Simulation summary

GGA-PBEsol predicts that G-phase MnAl₁₂ (at 10 GPa) has an electronic density of states near the Fermi level (within about 0.4 eV) of 0.260 states/eV per atom.